DFT results

An oxygen-on-nitrogen substitution (next to 2 Fe) in Ac2 Fe1 N3 [Immm] (sublattice concentration 1/18) was studied in r²SCAN (remark: doubtful), where its total magnetic moment per cell equals 0.005 μB and its maximum local spin moment equals 2.512 μB.

A cadmium-on-gallium substitution (site 3 of 7) in Al1 Ga7 Se6 Te2 [P3m1] (sublattice concentration 1/28) was studied in rVV10 (remark: doubtful: the moment doesn't fit the electron count, so bands are partly filled on this k-mesh), where its total magnetic moment per cell equals 0.555 μB and its maximum local spin moment equals 0.041 μB.

Within r²SCAN, Ni1 S6 Ti3 [P-31c] is found to have a mean density of states in a window of roughly ±0.4 eV centred on EF of 0.444 states/eV per atom.

Within r²SCAN, a neutral Pt-on-Rh antisite (next to 3 Ga, 1 Pt and 8 Rh) in Rh6PtGa [C2/m] (32-atom cell) is found to have a mean density of states in a window of roughly ±0.4 eV centred on EF of 1.168 states/eV per atom.

Within PBEsol, an iodine-on-tellurium substitution (6-fold site) in a sheet of gadolinium tritelluride (sublattice concentration 1/24) (remark: doubtful) is found to have a spin polarisation near the Fermi level of -20.84 %.

A hafnium-on-calcium substitution in Ca2 Pt9 Y1 [C2/m] (sublattice concentration 1/6) was studied in optB88-vdW, where its mean density of states in a window of roughly ±0.4 eV centred on EF equals 0.646 states/eV per atom.

A magnesium-on-vanadium substitution in C1 Ga1 V2 [P63/mmc] (sublattice concentration 1/16) was studied in PBEsol, where its mean density of states in a window of roughly ±0.4 eV centred on EF equals 0.538 states/eV per atom.

Ga1 Ti1 (001) [I41/amd] (film thickness 9.6 Å) was studied in PBEsol, where its WF equals 3.65 eV.